Computed values

## clean NiSi(010) surface (indexed in Pnma with b as the shortest axis), surface Si atom (bonded to 4 Ni and Si, and to Ge of the adsorbate; level with the adsorbate-free surface's top heavy atom) beside intact adsorbed GeCl4, θ = 0.89 nm⁻²
r2SCAN+rVV10 results
remark: the thin slab distorts; the surface is metastable, as it has a lower form; partly dissociated, with a bond stretched by over 18%; at best metastable, as a reacted form is lower
Si-Ni bond length (min): 2.25 angstrom
max. Si-Ni bond distance: 2.40 angstrom
silicon–silicon bond length: 2.47 angstrom
Si–Ge bond length to the adsorbate: 2.51 angstrom